crystal & case & theory & remark & mean S-Cu ICOHP (added S bonded to 3 Cu, in an fcc hollow) [eV] & mean S-Cu bond order ICOBI (added S bonded to 3 Cu, in an fcc hollow) \\
\hline
S adsorbed on clean Cu(111), coverage 4.6 nm⁻² & 0.66 nm² cell & r2SCAN+rVV10 & from a provisional projection & -2.39 & 0.36 \\